Computed values

According to DFT (PBE), Fe2CoPt (Cmmm, orthorhombic) has a formation enthalpy of -0.07 eV/atom.
According to PW91, KScPb2O6 (Amm2, orthorhombic) (at 12 GPa) has a mean atomic volume of 14.4 Å³ per atom.